Q: What does r2SCAN meta-GGA give for PdVNb6(100) surface [I4/mmm] (6.9 Å film)?
A: The specific surface energy is 2.28 J m⁻².